formula  symmetry  case  functional  remark  result
ScRuNiGa  F4̄3m  -  DFT (PBEsol)  without LO-TO splitting  highest phonon wavenumber at q = 0 (without LO–TO splitting) 267 1/cm
Pd2Al  I4/mmm  -  hybrid DFT (HSE06)  -  calculated band gap E_g 0.00 eV
Lu₄Ir₂AgAuC₂  I4/mmm  +1.12% [100]/[001] shear strain  hybrid DFT (HSE06)  -  calculated band gap E_g 0.00 eV
BaGa₂Te₄  Cccm  -  DFT (r2SCAN)  -  ΔH_f -0.95 eV atom⁻¹